| Crystal | Space group | Case | Method | Electron affinity [eV] |
|---|---|---|---|---|
| potassium yttrium tetrafluoride | - | (11-20)-cut slab, about 8 Å thick (on the ordered crystal's own axes), with Cs for the outermost K | LDA | 1.39 |
| In2PBr | Pmn2_1 | (100) surface, 8.3 Å film | HSE06@PBE | 4.22 |